Calculated properties

formula, symmetry, system, functional, remark, ionization potential [eV]
KCl, -, "(110) slab, around 9 Å in thickness", PBEsol+D3(BJ), -, 5.86
PtTe2, -, ultrathin sheet, rSCAN, -, 4.98
ferroelectric orthorhombic ZrO2, -, "(010) surface plane, thickness t = 10.2 Å", DFT-LDA, -, 7.14
Ga2SeS, R3m, "ultrathin sheet, thickness of 2 layers", PBE+D3(BJ), doubtful, 5.95
TiGeO4, Cmmm, "(010) surface plane, thickness t = 13.0 Å", LAK, -, 8.17
Y2Hf2O7, C2/m, "(010) surface, 14.1 Å film", HSE03, -, 6.50
MgSnN2, R3m, "(11-20) surface plane, thickness t = 5.1 Å", PBE+D3(BJ), -, 4.89
La2ScAlO6, R-3, "(11-20) surface plane, thickness t = 5.6 Å", DFT (PBEsol), -, 5.87
Si2GeP3, -, ultrathin sheet, r2SCAN meta-GGA, doubtful: the result may have an error that comes from the set-up or the analysis, 5.99
GaAlO3, Cc, "(010) surface, 11.2 Å film", DFT (PBE), -, 7.01
In6Te3Se2S, Cm, "sheet, 2 layers", HSE06 hybrid DFT, doubtful, 5.49
SnGeSe4, -, sheet, PW91, -, 5.77
BaAg2SnS4, I222, "(010) surface plane, thickness t = 3.6 Å", r2SCAN meta-GGA, -, 6.04
half-Heusler LiZnP, -, "(110) surface plane, thickness t = 6.1 Å", PBE+D3(BJ), -, 4.28
LiBiCl2Br2, Cmmm, "ultrathin sheet, thickness of 3 layers", PBEsol+D3(BJ), -, 6.73
SnGe3Te4, Cm, "(010) surface plane, thickness t = 10.6 Å", HSE06 hybrid DFT, -, 4.81